## HgMg3Se3Te (P3m1)
M06-SX results
computed direct band gap: 1.410 eV

## La3Zn2Ga (#123), (100) biaxial strain, ε∥ = +1.5%, ε⊥ = 0
HSE06 hybrid DFT results
electronic density of states near the Fermi level (within about 0.2 eV): 0.906 states/eV per atom
strain energy Es: 3.904 meV per atom
mean biaxial stress (tension positive): 1.525 GPa

## VCu2 (#71)
HISS results
remark: without LO-TO splitting
ω_max(Γ): 269 cm-1

## Nb3Fe (#225)
RPA@r2SCAN results
formation enthalpy: 0.01 eV per atom

## Zr2TiAg (P42/mmc)
EAM (force field) results
elastic constant C11: 196.2 GPa
elastic constant C12: 55.51 GPa
elastic constant C13: 60.99 GPa
elastic constant C33: 210.3 GPa
elastic constant C44: 12.12 GPa

## Zn3Ag (#65)
PET-OMAD-S (machine-learned potential) results
formation enthalpy: -0.05 eV per atom
experimental value: Zn3Ag (P63/mmc): formation enthalpy = -21.8 kJ/mol (298 K)

## BaPb2V6O18 (#5), under +4.5% shear between [001] and [010]
PET-OMAD-S+D3(BJ) (machine-learned potential) results
lowest q = 0 optical phonon frequency ν_opt (minus sign if imaginary): 39.36 cm-1

## Ba4N2FBr (R-3m)
r2SCAN-L results
average volume per atom: 25.8 Å³ per atom

## SrPtCuZn (#160)
r2SCAN+D3(BJ)-ATM results
electronic density of states near the Fermi level (within about 0.2 eV): 0.353 states/eV per atom
Fermi-surface average of vF: 6.568 10⁵ m/s

## Hf6N2O (P-31m)
SevenNet-0 (machine-learned potential) results
lowest q = 0 optical phonon frequency ν_opt (minus sign if imaginary): 88.24 cm-1

## Pt5Cu4 (#139)
MACE-MPA-0 (machine-learned potential) results
remark: without LO-TO splitting
ω_max(Γ): 183 cm-1

## SrCaAg3In (Cm)
HSE12s results
average volume per atom: 26.4 Å³ per atom

## CuPd3Ni4 (#166)
r2SCAN meta-GGA results
net magnetization: 0.50 Bohr magnetons per atom

## Cs2KOBr (#123)
DFT (PBEsol) results
formation enthalpy: -1.37 eV per atom

## CaMg3O4 (#65)
rigid-ion Morse (force field) results
average volume per atom: 10.6 Å³ per atom

## MgCdZn2S4 (Amm2)
SCAN+rVV10 results
remark: doubtful: it includes the strain energy of another functional's geometry
formation enthalpy: -1.05 eV per atom